Simulation summary

HISS predicts that an Al vacancy near the interface of SiO₂ deposited on the polar faces of Al₀.₂₅Ga₀.₇₅N (1.4 Å into the Al0.25Ga0.75N from interface 2, the N face, (000-1), of Al0.25Ga0.75N against SiO2, at a site bonded to 4 N) (remark: one site in one model; a metastable level in HSE06; the defect moves or rebonds away from this site; includes a wider rearrangement of the stack; the same calculation in HSE06 missed its lab check) has a transition level above valence band of Al0.25Ga0.75N (+1/-1) of 2.15 eV.

HSE06 predicts that the Cl-decorated V_N near the interface between Al₂O₃ and Al₀.₂₅Ga₀.₇₅N(0001) (1.5 Å into the Al0.25Ga0.75N from interface 1, the Ga face, (0001), of Al0.25Ga0.75N against Al2O3) (remark: one site in one model; this method missed its lab check) has a transition level above valence band of Al0.25Ga0.75N (+2/0) of 3.39 eV.

TASK gives an interfacial N dangling bond backed by two Ga and one Al, with F added, in Si₃N₄ on the polar faces of Al₀.₂₅Ga₀.₇₅N (1.1 Å into the Al0.25Ga0.75N from interface 2, the N face, (000-1), of Al0.25Ga0.75N against Si3N4) (remark: one site in one model; a lower structure may be missing; the passivant doesn't stay bonded at the defect; the defect moves or rebonds away from this site; a nearby site is lower; a lower state of another sort isn't counted; its depth differs with its charge; the same calculation in HSE06 missed its lab check) a transition level above valence band of Al0.25Ga0.75N (0/-1) of 0.28 eV.